- gaseous ZrF4(NHMe2)⁻, doublet, anion of: (dimethylamine)tetrafluorozirconium: ωB97X-D3(BJ) (remark: the ion is at best metastable) most positive spin population of an individual fluorine atom from Hirshfeld analysis 0.04, Hirshfeld spin population on the dimethylamine ligand 0.09
- dissociative ionization of gas-phase IrO₂F₂ by electron impact to give IrO₂F⁺ + F + 2e⁻: CCSD(T)//ωB97X-D3(BJ) (remark: not checked against measurements; some of this molecule's thresholds have a large triples correction; spin-contaminated) minimum energy thermochemically required for the reaction at 0 K 12.88 eV
- (100) face of β-ZrF₄, ligand transfer F* + SiCl2(CH3)2 → Cl* + SiFCl(CH3)2, which hands Cl to a top Zr atom (originally bonded to 6 F), 1.54 nm² surface cell: ωB97M-V//r2SCAN+rVV10 (remark: not checked against measurements) adsorption energy E_ads prior to reaction, with negative values for exothermic adsorption -0.91 eV, ΔE (separated reactants → separated products) -0.18 eV, reaction energy before product desorption, relative to the separated reactants -0.91 eV, product desorption energy 0.73 eV
- reaction NiCp2* → Ni(Cp)* + (Cp)* on Ni-terminated δ-Ni2Si(100) (axes b < a < c): r2SCAN+rVV10//rev-vdW-DF2 (remark: the same calculation in rev-vdW-DF2 missed its lab check; DFT didn't follow the whole path; the saddle is mainly another motion than the bond's breaking) intrinsic activation energy of the surface step, from the adsorbed reactant 0.71 eV, saddle-point energy with respect to the gaseous reactant -0.89 eV
- a-SiO₂ with a surface OH coverage of 4.1 per nm², reaction O-H* + HfCp(NMe2)3 → O-Hf(C5H5)(NMe2)2* + HNMe2 (HfCp(NMe2)3 = (cyclopentadienyl)tris(dimethylamido)hafnium) at a full inhibitor layer of 1,3-dimethylimidazol-2-ylidene (bound by IMe + H* → C5H9N2*; 0.7 per nm²), 1.45 nm² supercell: ωB97M-V//r2SCAN+rVV10 (remark: not checked against measurements; one patch of a glass that a learned potential made; the separated products may be too high; the slab has a lower form) reaction energy between isolated reactants and isolated products -1.75 eV
- gaseous RhH(CH3)Cp(CO): ωB97X-D3(BJ) electric dipole magnitude 2.06 D
- rhombohedral barium metatitanate, H at the O position (H_O), using elemental reference phases for the atomic chemical potentials: HSE06 (remark: not checked against measurements) formation energy with the Fermi level at midgap 2.82 eV, ground-state defect charge for EF − EV = Eg/2 1 e, formation energy at the VBM for charge state +1 0.68 eV
- gas-phase ligand exchange Ir(acac)(CO)2 + Zn(C2H5)2 → Ir(C2H5)(CO)2 + Zn(C2H5)(acac), acac: acetylacetonate: PBE0-D3(BJ)//ωB97X-D3(BJ) (remark: not checked against measurements) reaction enthalpy ΔHr (298 K) 19.2 kJ/mol